Calculated properties

Q: What does CCSD(T)//PBE0-D3(BJ) give for the gas-phase reaction CH3CH2N(CH3)CH3 → N(CH3)2 + C2H5?
A: The reaction enthalpy at 298 K is 327.2 kJ/mol.

Task: estimate the optB86b-vdW on r2SCAN geometries result for Li on Ti's site in TiB2 (P6/mmm) (rich limits set by the pure elements or spontaneous vacancies, ignoring other compounds) (remark: not checked against measurements; may not be converged with the cell's size).
Answer: solution energy (Ti-rich, Li from bulk Li) 3.13 eV and solution energy (B-rich, Li from bulk Li) -0.16 eV

Task: estimate the r2SCAN+rVV10 result for a rearranged form of bare β-Si3N4(0001), after replacing 2.7 N per nm² by 3 Br each (1.50 nm² cell) (remark: a rebuilt layer, which a real surface needn't reach).
Answer: mean Bader charge (added Br bonded to 1 Si) -0.71 e and mean Br-Si bond length (added Br bonded to 1 Si) 2.199 Å

Task: estimate the r2SCAN+rVV10 result for the reaction La-O + NH3 → La-NH2 + H-O of one molecule with one La-O bond in glassy La₂Hf₂O₇ (lowest found in a search over such bonds) (remark: barely checked against measurements; a learned potential made the glass; probably about 0.2 eV too low, to judge by coupled cluster on molecules; the search is unsure in glasses with a metal; the energy may include a settling of the glass).
Answer: transition-state energy (relative to the free gas and the empty glass) 0.03 eV

Task: estimate the HSE06 ΔSCF on r2SCAN geometries result for N-site As paired with an interstitial Li atom in alpha-gallium nitride (charge +1, atom: As with 4 Ga at 2.26 to 2.28 Å and 1 Li at 2.56 Å, part of the defect) (remark: such values missed their lab check).
Answer: core-level As 3d binding-energy shift (relative to As on Ga's site at charge +2) -4.64 eV

Task: estimate the GGA-PBEsol result for the band of the antisymmetric N-H stretch of weakly hydrogen-bonded NH2 bonded to Al (2 modes per cell) at the reacting site before the step N-H* + N-Hf(NH2)3* → (N)2Hf(NH2)2* + NH3 (earlier: HfCl4 binds at N-H and loses Cl as HCl, then NH3 replaces the grafted group's Cl with NH2, releasing HCl (three times)) on AlN(101̄0) fully covered with Al–NH₂ and N–H groups (one adsorbate per top-layer Al or N) (0.9 nm² cell) (remark: not checked against measurements; another conformer than in r2SCAN+rVV10).
Answer: infrared intensity (per cell, field normal to the surface) 4.2 km/mol

Q: What does r²SCAN give for an O atom (bonded to 2 Ga and 2 Zn; 2.51 Å from the defect) at interstitial H (charge -1; as H on metal; nearest metals Zn at 1.7 Å, Ga at 1.8 Å, Zn at 2.6 Å, Ga at 2.7 Å and Zn at 2.7 Å) in amorphous Ga-Zn-O with Ga:Zn = 1:1 (remark: not checked against measurements; a learned potential made the glass; usually not the lowest form at this charge; without the cell's charged background, about 0.2 eV higher per unit of positive charge; with the core hole its sign may differ)?
A: The initial-state O 1s binding-energy shift (relative to its element's mean in the defect-free film) is 0.75 eV and the initial-state O 1s binding-energy shift (relative to the same atom without the defect) is -0.04 eV.

Task: estimate the r²SCAN result for Zn in bcc Mo (at the Σ13 (431)[1̄11] STGB) (substituting for Mo, 0.99 solute atoms per nm²).
Answer: shortest Zn-Mo distance 2.52 Å, Bader charge of the Zn solute -0.40 e and expansion normal to the boundary, relative to the clean one -0.03 Å

Task: estimate the RPBE//rev-vdW-DF2 result for SiH₃Cl on Si-terminated C54 TiSi₂(111) with 5.9 preadsorbed I atoms per nm² (1.36 nm² cell) (remark: the same calculation in rev-vdW-DF2 missed its lab check on clean surfaces; the layer has a lower arrangement that the search missed).
Answer: adsorption energy (negative if bound) 0.35 eV

Task: estimate the r²SCAN result for Mg-site B paired with Mg-site B in rock-salt magnesium oxide (charge +2, Ci symmetry, local vibrational mode: the 7th highest of 8, shared by the defect's B and B).
Answer: share of the mode's kinetic energy (on one of the defect's two B) 0.31, share of the mode's kinetic energy (on the other of the defect's two B) 0.28, share of the mode's kinetic energy (on an O 1.38 Å from the defect's B, the higher in share of 2 such) 0.04, share of the mode's kinetic energy (on an O 1.41 Å from the defect's B, the higher in share of 2 such) 0.04, share of the mode's kinetic energy (on an O 1.38 Å from the defect's B, the lower in share of 2 such) 0.04 and share of the mode's kinetic energy (on an O 1.41 Å from the defect's B, the lower in share of 2 such) 0.04

Task: estimate the PBEsol on HSE06 geometries result for O-site N paired with an interstitial F atom in monoclinic zirconium dioxide (charge -1, spin 1/2, on the O site with 3 Zr at a mean 2.09 Å, about C1 symmetry, nucleus: N with 3 Zr at 2.12 to 2.18 Å and 1 F at 2.16 Å, part of the defect and with the most spin) (remark: this charge is never the stable one).
Answer: isotropic ¹⁴N hyperfine coupling a 20.5 MHz, axial ¹⁴N hyperfine coupling b (A∥ = a + 2b) 33.3 MHz, quadrupole coupling eQVzz/h of ¹⁴N 4.96 MHz and net spin on the atom (in its Voronoi cell) 0.722 electrons

Q: What does r²SCAN give for Si-site As paired with C-site N in 4H-silicon carbide (in its lowest form at each charge) (remark: the pair may not be bound; not checked against measurements)?
A: The transition level above valence band (+2/+1) is 1.26 eV, the pressure coefficient of the transition level's height above the valence band (+2/+1) is 20 meV/GPa and the pressure coefficient of the transition level's depth below the conduction band (+2/+1) is -17 meV/GPa.

Task: estimate the HSE06 ΔSCF on r2SCAN+rVV10 geometries result for a C atom (in C4H12NO3Si; bonded to 3 H and C; one of 2 alike) of the adsorbed product of the step O-SiH2(NEt2)* + O3 → O-SiH(NEt2)(OOOH)* (earlier: SiH2(NEt2)2 binds at O-H and loses NEt2 as HNEt2) on α-cristobalite SiO2(101) with 4.9 single silanols per nm² (coverage 0.61 per nm²) (remark: its lab check passed, but had no case like this; the product may have lower forms).
Answer: core-level C 1s binding energy (from the vacuum level of the adsorbate-free surface, calibrated to one measured line) 290.25 eV

Task: estimate the transition-state theory on RPBE with r2SCAN+rVV10's prefactor result for an individual platinum atom adsorbed on the (110) surface of copper under an equibiaxial compressive strain of 3% (remark: not checked against measurements; the adatom is metastable, as it's lower once it enters or rearranges the surface; the prefactor is assumed, and may be tenfold off).
Answer: rate per path of exchange with a surface atom (25 °C) 4.1e+09 s⁻¹, rate per path of exchange with a surface atom (100 °C) 1.4e+10 s⁻¹ and rate per path of exchange with a surface atom (250 °C) 5.8e+10 s⁻¹

Task: estimate the r2SCAN+rVV10 result for Y-doped polar orthorhombic HfO₂ (Pca2₁) with Y on 6.25% of cation sites and charge-compensating vacancies on 1.56% of O sites (clamped to the polar phase's (001) plane at -1% biaxial strain, in its own lowest orientation, one quasi-random Hf30Y2O63 cell).
Answer: effective coordination number of Y 6.4, mean bond length of Y 2.245 Å, effective coordination number of Hf 6.7, mean bond length of Hf 2.122 Å, effective coordination number of O 3.4 and mean bond length of O 2.125 Å

Q: What does rev-vdW-DF2 give for atomic Cl adsorbed on Si-terminated Mo3Si(110) precovered with 3.0 CO per nm² (1.35 nm² cell)?
A: The net Bader charge on the adsorbate is -0.68 e, the work function change on adsorption is 0.07 eV and the highest harmonic wavenumber of the adsorbate is 255 cm-1.

Task: estimate the HSE06 on r2SCAN geometries result for an O atom (bonded to 2 Ga and 1 Zn; 3.19 Å from the defect) at an O vacancy (charge +2; the missing O was bonded to 1 In, 1 Ga and 1 Zn; nearest metals Zn at 2.5 Å, In at 2.8 Å, Ga at 2.9 Å, Ga at 3.2 Å and Zn at 3.3 Å) in amorphous In-Ga-Zn-O (In:Ga:Zn = 1:2:1) (remark: such values missed their lab check; a learned potential made the glass).
Answer: quadrupole coupling C_Q of ¹⁷O 3.91 MHz

Q: What does RPBE give for diffusion of the pair of substitutional Al and a vacancy on Si sites along the (112)[1-10] symmetric tilt grain boundary in C11b MoSi2 (remark: not checked against measurements)?
A: The segregation energy from the same defect in bulk MoSi2 (negative if bound) is -1.82 eV.

Task: estimate the harmonic transition-state theory on optB88-vdW//rev-vdW-DF2 result for the reaction Ru(CH2CHCHCH2)(PhEt)* → Ru(cyclo[C(CHCH3)CHCHCHCHCH])(CH2CHCHCH2)* + H* on Ru(0001) precovered with 7.5 CO per nm² (1.59 nm² cell, PhEt: ethylbenzene) (remark: the same calculation in rev-vdW-DF2 missed its lab check on clean surfaces' barriers; an adsorbate's ring lies on the surface, and has nearly left its metal; an adsorbed state may be short-lived; may be too fast, as any rise to the separated fragments isn't counted).
Answer: log10 of the forward rate constant in s⁻¹ (200 °C) 6.4, log10 of the forward rate constant in s⁻¹ (300 °C) 7.6 and log10 of the forward rate constant in s⁻¹ (400 °C) 8.5

Task: estimate the optB86b-vdW on r2SCAN geometries result for Hf-site Al in hafnium diboride (P6/mmm, #191) (rich limits set by the pure elements or spontaneous vacancies, ignoring other compounds) (remark: not checked against measurements; may not be converged with the cell's size).
Answer: solution energy (Hf-rich, Al from bulk Al) 3.54 eV and solution energy (B-rich, Al from bulk Al) 0.41 eV

Task: estimate the rev-vdW-DF2 result for the reaction Ir(hfac)(CO)2* → Ir(CO)2* + hfac* on Ir(211) precovered with 2.2 Si per nm² (1.82 nm² cell, hfac: hexafluoroacetylacetonate) (remark: this method missed its lab check on clean surfaces' barriers; the barrier may be too high, as the path starts above the reactants' lowest state; the saddle has no imaginary mode on a rigid slab; it binds differently on the clean surface).
Answer: energy of the transition state less that on the clean surface, both relative to the gas 1.19 eV

Q: What does ωB97M-V//r2SCAN+rVV10 give for the ligand transfer F* + Zn(CH3)2 → CH3* + ZnF(CH3), which hands CH3 to a top Zn atom (originally bonded to 5 F) on ZnF2(110) (1.65 nm² cell) (remark: not checked against measurements)?
A: The adsorption energy before reaction (negative if bound) is -0.75 eV, the reaction energy (from the separated reactants to the separated products) is 1.21 eV, the reaction energy (from the separated reactants to the adsorbed products, before desorption) is -0.69 eV, the desorption energy of the gaseous product is 1.90 eV and the reaction energy (from the separated reactants to the separated products, in the surface's lowest form found) is 1.00 eV.

Q: What does r²SCAN give for cubic zinc-blende AlN with 8.33% of the cations substituted by Ga and 8.33% by Y (stress-free, one quasi-random Al40Ga4Y4N48 cell) (remark: not checked against measurements)?
A: The energy relative to the wurtzite phase is 52.1 meV per formula unit.

Q: What does DD-r2SCAN + one-dimensional multiphonon theory with HSE06 coupling give for La-site Cu in hexagonal lanthana (net spin 1 μB at charge -1 and 0 μB at charge -2) (remark: it has rearranged away from the named sites; one vibration describes it poorly; such values missed their lab check badly, and real capture can be far faster)?
A: The direct multiphonon capture cross-section at 300 K (electron capture at charge -1) is 6.4e-19 cm².